Computed values

| formula | symmetry | case | functional | volume change at 1% tensile strain [%] | volume change at 2.5% tensile strain [%] | volume change at 5% tensile strain [%] | volume change at 7.5% tensile strain [%] | volume change at 10% tensile strain [%] | volume change at 12.5% tensile strain [%] |
|---|---|---|---|---|---|---|---|---|---|
| AlN | P6_3mc, No. 186 | ordered alloy with yttrium at a site fraction x = 1/4 on the aluminum sublattice, wurtzite, charge-neutral Al3YN4 supercell, space group P3m1, Y occupying entire (0001) planes, uniaxial tension along [0001], other stress components relaxed | r2SCAN | 0.5 | 1.3 | 2.8 | 4.5 | 6.3 | 8.3 |
| Si | Fd-3m, No. 227 | ordered alloy with boron at a site fraction x = 1/8 on the silicon sublattice, P-43m Si7B cell, zero net charge, [111] tensile loading, transverse and shear stresses relaxed | r2SCAN | 0.5 | 1.2 | 2.3 | 3.8 | 5.4 | 7.2 |